compound & space group & system & theory & remark & result \\
\hline
ordered NbS$_{0.25}$Se$_{1.75}$ & P3m1, No. 156 & -3% equibiaxial strain in (0001), other strain components zero & GFN1-xTB (tight binding) & - & calculated E$_g$ 0.00 eV \\
ordered Hf$_{0.5}$Ti$_{0.5}$Ge & Pmn2$_1$, No. 31 & at the lattice parameters of HfTiSi$_2$ & r2SCAN & - & calculated E$_g$ 0.00 eV \\
vacancy-ordered double perovskite Cl$_6$Cs$_2$Sn & - & under biaxial strain of +1% in the (001) plane & PBEsol & - & strain-induced change in total energy 0.365 meV/atom; mean in-plane stress σ$_∥$ (positive = tensile) 0.182 GPa \\
simple cubic Sb & - & - & rev-vdW-DF2 & doubtful & density of states within about 0.4 eV of the Fermi energy 0.495 states/eV per atom \\
BaO$_6$PbZr$_2$ & Pmm2, No. 25 & - & PBEsol & - & V/N 14.6 Å³/atom \\
AgAs$_2$CaCo & I-4m2, No. 119 & - & PBE & - & density of states within about 0.4 eV of the Fermi energy 0.685 states/eV per atom; maximum atom-resolved spin moment 1.258 μB \\
ordered W$_{0.5}$Mo$_{1.5}$N & Imm2, No. 44 & - & r2SCAN & - & enthalpy of formation -0.29 eV atom⁻¹ \\
PtSi$_2$Ti & Pmn2$_1$, No. 31 & under biaxial strain of +2% in the (001) plane & PET-MAD-S 1.6 (machine-learned potential) & - & V/N 15.8 Å³/atom \\
MgO$_6$V$_2$ & C2/m, No. 12 & external pressure of 2.5 GPa & PBE & doubtful & electron effective mass m* 2.41 m_0 \\
ordered CdS$_{0.5}$Te$_{0.25}$Se$_{0.25}$ & Pmm2, No. 25 & ordered Pm structure with 62% unlike-atom pairs & TPSS & - & calculated E$_g$ 0.62 eV \\
GeSe & - & 2D form, +0.75% in-plane biaxial strain & PW91 & - & EA 3.51 eV \\
ordered RbAuI$_{2.5}$Cl$_{0.5}$ & Cm, No. 8 & under biaxial strain of -1% in the (100) plane & PBEsol & - & electron effective mass m* 0.12 m_0 \\
In & R-3m, No. 166 & - & PBEsol & doubtful & density of states within about 0.4 eV of the Fermi energy 0.421 states/eV per atom \\
Cd$_3$GeIn$_2$O$_8$ & Cm, No. 8 & - & PBE & - & V/N 14.4 Å³/atom \\
Al$_2$CuTi & Imm2, No. 44 & +3% [010] uniaxial strain & EAM (force field) & doubtful: it relaxed to a cell whose proportions differ from the given one's by over 8% & V/N 16.3 Å³/atom \\
C$_2$GePb & P-4m2, No. 115 & +1% [110] uniaxial strain & PBE+D3 & - & strain-induced change in total energy 0.813 meV/atom; uniaxial tensile stress (negative in compression) 1.748 GPa \\